DFT results

| Formula | Space group | System | Functional | Remark | Result |
|---|---|---|---|---|---|
| 4H-silicon carbide | - | Pd dopant on a Si site, lowest-energy configuration for each charge state | HSE | not checked against measurements | ΔE^f (q = -1, E_F = E_v, hydrostatic, ΔV/V_0 = -1.5%) 161 meV; ΔE^f (q = -1, E_F = E_v, hydrostatic, ΔV/V_0 = +1.5%) -157 meV; strain-induced shift in formation energy under -2% in-plane biaxial strain on (001), q = -1, E_F = E_VBM 283 meV; strain-induced shift in formation energy under +2% in-plane biaxial strain on (001), q = -1, E_F = E_VBM -470 meV; change in defect formation energy at -1% strain under uniaxial stress along [100] for charge state -1, most favorable orientation, Fermi level at the VBM 3 meV; change in defect formation energy at +1% strain under uniaxial stress along [100] for charge state -1, most favorable orientation, Fermi level at the VBM -113 meV |
| ordered Hf0.5Zr0.5O2 | Pc, #7 | oxygen divacancy (V_O–V_O), alloy with ordered site occupancies, energetically preferred defect structure taken separately for each charge | HSE | not checked against measurements | ΔE^f (q = -2, E_F = E_v, hydrostatic, ΔV/V_0 = -1.5%) -8 meV; ΔE^f (q = -2, E_F = E_v, hydrostatic, ΔV/V_0 = +1.5%) 11 meV; strain-induced shift in formation energy under -2% in-plane biaxial strain on (001), q = -2, E_F = E_VBM -194 meV; strain-induced shift in formation energy under +2% in-plane biaxial strain on (001), q = -2, E_F = E_VBM 69 meV; ΔE_f (q = -2, E_F = E_VBM) at -1% strain under uniaxial stress along [100] -105 meV; ΔE_f (q = -2, E_F = E_VBM) at +1% strain under uniaxial stress along [100] 89 meV |
| gallium arsenide (GaAs) | - | Ti dopant on a Ga site, lowest-energy configuration for each charge state | HSE | - | ΔE^f (q = -1, E_F = E_v, hydrostatic, ΔV/V_0 = -1.5%) 56 meV; ΔE^f (q = -1, E_F = E_v, hydrostatic, ΔV/V_0 = +1.5%) -55 meV; ΔE_f at -2% biaxial strain in the (001) plane, lowest-energy defect orientation, q = -1, E_F = E_VBM -12 meV; change in defect formation energy at -1% strain under uniaxial stress along [110] for charge state -1, most favorable orientation, Fermi level at the VBM -41 meV; change in defect formation energy at +1% strain under uniaxial stress along [110] for charge state -1, most favorable orientation, Fermi level at the VBM -56 meV |
| rutile germanium dioxide | - | Si-vacancy pair (Si_Ge–V_Ge), lowest-energy configuration for each charge state | HSE | the supercell may bias an open shell's anisotropy; not checked against measurements | ΔE^f (q = -3, E_F = E_v, hydrostatic, ΔV/V_0 = -1.5%) 83 meV; ΔE^f (q = -3, E_F = E_v, hydrostatic, ΔV/V_0 = +1.5%) -101 meV; strain-induced shift in formation energy under -2% in-plane biaxial strain on (001), q = -3, E_F = E_VBM 322 meV; strain-induced shift in formation energy under +2% in-plane biaxial strain on (001), q = -3, E_F = E_VBM -396 meV; change in defect formation energy at -1% strain under uniaxial stress along [100] for charge state -3, most favorable orientation, Fermi level at the VBM 56 meV; change in defect formation energy at +1% strain under uniaxial stress along [100] for charge state -3, most favorable orientation, Fermi level at the VBM -43 meV |